Computed values

formula; space group; theory; lowest principal unscreened plasma frequency [eV]; lowest plasmon excitation energy [eV]; −Re(ε)/Im(ε) at a wavelength of 633 nm; fraction of incident sunlight absorbed by an opaque specimen [%]; fraction of daylight transmitted by a 10-nm-thick film [%]; energy width ΔE of the hyperbolic window [eV]
rhombohedral Zr₂MgC; R-3m; r2SCAN; 2.41; 15.46; 0.09; 46; 27; 0.00